DFT results

Ga-substituted polar orthorhombic Hf0.25Zr0.75O2 with Ga on 12.5% of cation sites and 3.12% of the O sites vacant to compensate it, mechanically free, single Zr21Hf7Ga4O62 SQS, monodomain, long axis as 1, polarization as 3, sign of P taken from the fluorite reference | GGA-PBEsol (remark: not checked against measurements; the polar phase is strongly distorted; uncertain, as one strain is very soft) | piezoelectric constant d33 -2.3 pm/V | piezoelectric constant d31 0.6 pm/V | piezoelectric constant d32 -5.0 pm/V | piezoelectric constant d15 -1.2 pm/V | piezoelectric constant d24 15.5 pm/V
O-site Cl dopant in a-Ga2O3, O site, first-shell Ga at 1.86, 1.94, 2.05 and 2.08 Å in the undefected cell | r²SCAN (remark: a learned potential made the glass; not checked against measurements; one site in one model; includes a lasting rearrangement of the glass; a lower form of another sort isn't counted) | Fermi level, counted upwards from the conduction band minimum, at which the ion takes two electrons and parts into a neutral O vacancy and a distant ion (charge +1) -0.20 eV
rhombohedral YOF [R-3m], vanadium (V, which isn't a vacancy) on Y's site, with the pure elements as reservoirs | rev-vdW-DF2 with HSE06 band edges (remark: not checked against measurements) | formation energy with Fermi level in mid gap 4.89 eV | most stable charge with Fermi level in mid gap 1 e
clean NiAl(110) slab, C atom (in a molecule with no bond to the surface; bonded to 3 H and N; C-N 1.45 Å; one of 2 alike) of intact adsorbed Ta(NMe2)5, coverage 1.08 × 10¹⁴ cm⁻² | r2SCAN on r2SCAN+rVV10 geometries (remark: the hole is probably overscreened in this small cell; a charge-transfer final state, so the main line may lie higher) | Bader charge of C (with the core hole, counting its charge) -0.79 e | adsorbate's gain of Bader electrons with the core hole (which overstates the charge transfer) 0.62
wurtzite AlN [P63mc, No. 186], complex formed by the Al vacancy and Zn on the Al site, spin state with total moment 3 μB for defect charge +1 and 2 μB for defect charge 0 | r²SCAN (remark: the same atoms are lower as another defect; the spin is unsure; may be a broken-symmetry spin state; such barriers missed their lab check, and real ones can be far lower) | classical capture barrier from the configuration-coordinate curves (hole capture at charge 0) 0.06 eV
dissociation of adsorbed N(CH3)2 into adsorbed CH3NCH2 and H on the C-covered, Si-terminated Mo3Si(110) surface (8.9 C nm⁻²), in-plane cell area 1.35 nm² | RPBE//rev-vdW-DF2 (remark: the surface itself rearranges; the barrier may be too high, as the path starts above the reactants' lowest state; the layer rearranges into a higher form than its reference, and a lower one may exist; may include a further rebuilding of the surface) | activation barrier from the adsorbed reactant 1.61 eV | reverse activation barrier from the separately adsorbed products 0.89 eV
additional zinc atom in the amorphous Y2O3 matrix, E_F at midgap | HSE06 on r2SCAN geometries (remark: not checked against measurements; a learned potential made the glass) | most stable charge state 2 e
SiH2Cl(ads) on TiSi2(111) (C54 phase, Si-terminated, precovered with CH3CH(CH3)O at 4.4 × 10¹⁴ cm⁻²), in-plane cell area 1.36 nm² | rev-vdW-DF2 (remark: this method missed its lab check on clean surfaces; the surface itself rearranges; the layer rearranges into a higher form than its reference, and a lower one may exist; the layer has a lower arrangement that the search missed; the search may have missed a lower arrangement of the layer) | formation energy (against SiH4(g), HCl(g) and H2(g)) -0.36 eV | change in adsorption energy from the clean surface (positive if weaker) 0.98 eV
monoclinic (P21/c) Hf0.5Zr0.5O2 with Ba on 3.12% of the cation sites and compensating vacancies on 1.56% of the O sites, clamped to the polar phase's (001) plane at 0% biaxial strain, in its own lowest orientation, one quasi-random Zr16Hf15BaO63 cell | r2SCAN+rVV10 (remark: not checked against measurements) | energy relative to the polar Pca21 film -19.4 meV per formula unit
Sc-O cleavage reaction in the wet etch of Sc silicate by aqueous HF2⁻ (model cluster Sc(OH)2(H2O)-OSi(OH)3), microsolvated by 3 extra waters, 1 mol/L etchant, metal binds the entering ligand first | ωB97M-V/SMD//B3LYP-D4 (remark: this method missed its lab check; includes the metal's uptake of water; the metal may hold too few waters; forms with a further bridge, which can be much lower, were left out) | electronic energy of the third intermediate relative to the separated reactants (with the bond whole and a new group other than water on the metal) -180.2 kJ/mol | electronic energy of the fourth transition state relative to the separated reactants (Sc-O breaks) -162.6 kJ/mol | electronic energy of the product complex relative to the separated reactants -187.2 kJ/mol
the reaction Ni(iPr-dad)* → Ni* + iPr-dad* on Al-terminated Ni2Al3(10-11), iPr-dad: 1,4-diisopropyl-1,4-diazabutadiene | harmonic transition-state theory on RPBE//rev-vdW-DF2 (remark: the surface itself rearranges; the barrier may be far too high, as the top wasn't joined to the reactant; no saddle, as the path falls straight to the products) | log10 of the backward rate constant in s⁻¹ (300 °C, per site at unit coverages) 7.6
InAlP2 [P-4m2], Cr on In's site | r2SCAN with HSE06 band edges (remark: such peaks were too low in GaN; this method missed its lab check on levels) | emission peak if radiative (hole capture at charge -1) 1.12 eV